Simulation summary

According to the study of adsorption in BEEF-vdW (on RPBE's structures), the (001) surface of Mg2Zr (C2/m) has a spread of the adsorption energy of O over BEEF-vdW's ensemble of 0.48 eV.
At the the study of adsorption in BEEF-vdW (on RPBE's structures) level, the (110) facet of Zr₂N (P4₂/mnm) shows a spread of the adsorption energy of O over BEEF-vdW's ensemble of 0.28 eV.
At the the study of adsorption in BEEF-vdW (on RPBE's structures) level, the (112̄1) facet of CaCu5-type NdPt₅ shows a spread of the adsorption energy of O over BEEF-vdW's ensemble of 0.25 eV.
According to the study of adsorption in BEEF-vdW (on RPBE's structures), the (010) facet of Y₃Ge₄ (Cmcm) has a spread of the adsorption energy of O over BEEF-vdW's ensemble of 0.43 eV.
At the the study of adsorption in BEEF-vdW (on RPBE's structures) level, the (210) facet of MnCoP (Pnma) shows a spread of the adsorption energy of O over BEEF-vdW's ensemble of 0.30 eV.
At the the study of adsorption in BEEF-vdW (on RPBE's structures) level, the (103) facet of AgGe₂Te₃ (Immm) shows a spread of the adsorption energy of O over BEEF-vdW's ensemble of 0.22 eV.
According to the study of adsorption in BEEF-vdW (on RPBE's structures), the (131) facet of C54 titanium digermanide (Fddd) has a spread of the adsorption energy of O over BEEF-vdW's ensemble of 0.30 eV.
At the the study of adsorption in BEEF-vdW (on RPBE's structures) level, the (010) facet of Sc₇Sb₂Te₂ (Imm2) shows a spread of the adsorption energy of O over BEEF-vdW's ensemble of 0.42 eV.
According to the study of adsorption in BEEF-vdW (on RPBE's structures), the (110) facet of Fe₅Co₄ (I4/mmm) has a spread of the adsorption energy of O over BEEF-vdW's ensemble of 0.21 eV.
According to the study of adsorption in BEEF-vdW (on RPBE's structures), the (112) facet of SrNi₂Si₂N (I4/mmm) has a spread of the adsorption energy of O over BEEF-vdW's ensemble of 0.26 eV, a spread of the adsorption energy of C over BEEF-vdW's ensemble of 0.30 eV and a spread of the adsorption energy of C less that of O over BEEF-vdW's ensemble of 0.43 eV.
According to the study of adsorption in BEEF-vdW (on RPBE's structures), the (0001) surface of Hf2ZrN2 (R-3m) (slab: large) has a spread of the adsorption energy of O over BEEF-vdW's ensemble of 0.39 eV.
At the the study of adsorption in BEEF-vdW (on RPBE's structures) level, the (001) facet of CaScSb (P4/nmm) (slab: large) shows a spread of the adsorption energy of O over BEEF-vdW's ensemble of 0.58 eV.